First-principles data

Q: What does HSE06 give for silver on the zirconium site in monoclinic ZrO2 (q = +2, S = 1/2, approximately C1 symmetry) (remark: a lower, rearranged state exists)?
A: The net spin on all the Ag atoms is 0.00 electrons, the net spin on all the O atoms is 1.04 electrons and the net spin on all the Zr atoms is -0.03 electrons.

Task: estimate the PBEsol on HSE06 geometries result for silver on the gallium site in wurtzite GaN (charge q = 0, electron spin 1, symmetry ≈ Cs).
Answer: net spin on all the Ag atoms 0.45 electrons, net spin on all the Ga atoms 0.05 electrons and net spin on all the N atoms 1.50 electrons

Task: estimate the DD-PBE0 on HSE06 geometries result for silver on the hafnium site in ordered Hf0.5Zr0.5O2 (Pc, #7) (polar orthorhombic polymorph, (001) planes occupied alternately by hafnium and zirconium, defect with net charge 0, electron spin 1/2 and symmetry close to C1).
Answer: net spin on all the Ag atoms 0.04 electrons, net spin on all the Hf atoms -0.01 electrons, net spin on all the O atoms 0.98 electrons and net spin on all the Zr atoms -0.02 electrons